Calculated properties

formula  space group  case  method  remark  result  observed
K2Zn3N2Te  P6/mmm  -  DFT-LDA  -  calculated smallest direct gap 0.831 eV  -
HfZrSe₃Te  -  free-standing 2D crystal, biaxial in-plane strain ε = +0.5%  r²SCAN  -  electron affinity 4.97 eV  -
tetragonal indium sodium oxide (In₃Na₅O₄)  I4/mmm, tetragonal  -  SevenNet-0 (machine-learned potential)  -  lowest optical phonon at the zone centre (negative if imaginary) -90.15 cm⁻¹  -
Fe2Co3Ni3  P4mm  -  EAM (force field)  -  volume 11.2 Å³/atom  -
BaCr2Nb2O9  Cmc21  -  r²SCAN  -  net moment 0.43 μB/atom  -
trigonal lead zinc sulfide (PbZnS₂)  P3m1, trigonal  -  PET-MAD-S 1.6 (machine-learned potential)  without LO-TO splitting  top optical phonon 299 cm-1  -
tetragonal tin(IV) oxide (SnO₂)  I4₁/amd, tetragonal  lattice parameters set to TiO₂ values  GGA-PBE  without LO-TO splitting  top optical phonon 958 cm-1  unstrained SnO2 (rutile, P42/mnm): highest zone-centre phonon 782 cm⁻¹ (single crystal, B2g)
Mg3Zn2O5  R-3m  -  rigid-ion Morse (force field)  -  elastic constant C44 101.8 GPa  -
MgS2  R-3m  started as C2/m  r²SCAN  -  energy relative to the R-3m structure 0.00 meV/atom  -
hexagonal intermetallic LiMg₂  P6₃/mmc, hexagonal  -  PET-OMat-S (machine-learned potential)  -  shear modulus (Hill average) 17.24 GPa; Young's modulus (Hill average) 42.60 GPa; energy relative to the P-3m1 structure -11.60 meV/atom  -
orthorhombic GeSi₂O₆  C222, orthorhombic  (100)-plane biaxial strain: -1%  optB88-vdW  -  mean electron mass 0.55 m_e  -
hexagonal manganese nickel phosphide (MnNiP)  P-62m, hexagonal  (0001)-plane biaxial strain: +0.8%  GGA-PBE  -  volume 11.5 Å³/atom  -
TaSi3Ge4  P-43m  -  GGA-PBE  -  density of states within about 0.2 eV of the Fermi level 0.457 states/eV per atom; shear modulus (Hill average) 25.59 GPa; Young's modulus (Hill average) 68.47 GPa; elastic constant C11 96.68 GPa; elastic constant C12 57.39 GPa; elastic constant C44 30.53 GPa  -
indium gallium telluride (InGaTe₂)  -  free-standing 2D crystal  HSEsol  -  ionization energy 5.85 eV  -
monoclinic gallium aluminum nitride (GaAlN₂)  Cm, monoclinic  Cm configuration, 50% heteroatomic pairs  GGA-PBE  -  density 4.626 g/cm³; mean distance to the nearest neighbour 1.918 Å; lattice constant a 11.65 Å; lattice constant b 3.173 Å; lattice constant c 7.522 Å; β of the conventional cell 105.0 °  -
orthorhombic NiGe  Pnma  +0.75% biaxial strain in the (001) plane  AM05  -  density of states within about 0.2 eV of the Fermi level 0.297 states/eV per atom  -
Ni3S4  Fd-3m  -2.4% biaxial strain in the (001) plane, other dimensions held  WC  -  density of states within about 0.4 eV of the Fermi level 0.540 states/eV per atom  -
monoclinic Mo₄S₃Te₅  Cm, monoclinic  -3.6% [010] uniaxial strain, lateral dimensions fixed  rVV10  -  hole mass (harmonic mean over directions) 1.437 m_e; energy relative to the unstrained cell 15.05 meV/atom; uniaxial stress, positive in tension -5.895 GPa  -
hexagonal intermetallic Mg₇Li  P-6m2, hexagonal  (0001)-plane biaxial strain: -1%  PBE+D4  -  density of states within about 0.2 eV of the Fermi level 0.389 states/eV per atom; energy relative to the unstrained cell 1.197 meV/atom; mean in-plane stress, positive in tension -0.836 GPa  -
monoclinic Ge₃Si₃N₈  Pm, monoclinic  (001)-plane biaxial strain: +0.75%  MACE-MPA-0 (machine-learned potential)  -  energy relative to the unstrained cell 1.448 meV/atom; mean in-plane stress, positive in tension 2.662 GPa  -
tetragonal bismuth oxytelluride (Bi₂O₂Te)  I4/mmm, tetragonal  -  GGA-PBE  -  volume 21.2 Å³/atom  -
cubic Al₄SbP₃  P-43m, cubic  -1% strain applied along the [001] axis  AM05  -  volume 22.4 Å³/atom  -
H₂FeO₂  -  free-standing 2D crystal, biaxial in-plane strain ε = -0.5%  r²SCAN  -  height between the outermost atoms 3.987 Å; shortest distance from Fe to its first shell of neighbours 2.122 Å; longest distance from Fe to its first shell of neighbours 2.122 Å  -
monoclinic LaScSi₂O₇  C2, monoclinic  -3% biaxial strain parallel to (001), zero out-of-plane strain  GGA-PBE  -  mean electron mass 2.38 m_e  -